Crystal	Symmetry	System	Method	Remark	Result
4H-silicon carbide	-	Zn interstitial (Zn_i)	r²SCAN with HSE06 band edges	a lower state may be missing; such peaks were too low in GaN	emission peak if radiative (hole capture at charge 0) 1.57 eV
2H-molybdenum disulfide	P63/mmc	Ni interstitial (Ni_i)	r²SCAN+rVV10 with HSE06 band edges	a lower state may be missing; such peaks were too low in GaN	emission peak if radiative (electron capture at charge +1) 1.27 eV